Computed values

An O atom (bonded to 1 In, 1 Ga and 2 Zn; 3.97 Å from the defect) at an O vacancy holding one H (charge -1; as H on metal; the missing O was bonded to 1 In, 1 Ga and 2 Zn; nearest metals Zn at 1.7 Å, Zn at 1.8 Å, Ga at 1.8 Å, In at 2.6 Å and Zn at 3.3 Å) in amorphous InGaZnO4 (cooled at 270 K/ps) was studied in HSE06 on r²SCAN geometries (remark: such values missed their lab check; a learned potential made the glass; it may ionize in a larger cell; metals trap two of the electrons, and in HSE06 such forms are almost never as stable as charge +1), where its ¹⁷O quadrupole coupling constant (C_Q) equals 3.09 MHz.